First-principles data

With r²SCAN, we obtain for W replacing Pu in plutonium monobismuthide (space group Fm-3m, No. 225) (1 out of 16) a density of states within about 0.4 eV of the Fermi level of 1.385 states/eV per atom, a spin polarisation near the Fermi level of 93.93 % and a largest spin moment on one atom of 5.229 μB.
With MACE-MPA-0 (machine-learned potential), we obtain for Li replacing Cu in Pt₇Cu (space group Fm-3m, No. 225) (1 out of 4) a substitution energy of -1.35 eV.
Calculations on Li replacing Sn in Ruddlesden-Popper barium orthostannate (1 out of 5) with LDA yield a net spin moment of the cell of 3 μB and a largest spin moment on one atom of 0.441 μB.
Calculations on CdHg₂Zn₂S₅ (11-20) (space group R3m, No. 160) (film 8.0 angstroms in thickness) with HSEsol+SOC yield an ionization potential of 6.47 eV.